Computed values

Ga2InNSbAs (space group Cm) / r2SCAN+SOC (remark: doubtful: it includes the strain energy of another functional's geometry) / Ga2InNSb2–Ga2InNAs2 mixing energy (Imm2 endmembers as reference): 18.18 meV atom⁻¹